Calculated properties

Calculations on Zr at an interstitial site (Zr$_\text{i}$) in diamond cubic Si in Fd$\bar{3}$m, #227 (charge 0, spin 1, about C3v symmetry, nucleus: Zr with 10 Si at 2.48 to 2.83 Å, part of the defect and with the most spin) with DD-PBE0 on HSE06 geometries (remark: the ground state is unsure; not fully relaxed) yield a net unpaired spin inside the atomic Voronoi polyhedron of 0.490 electrons.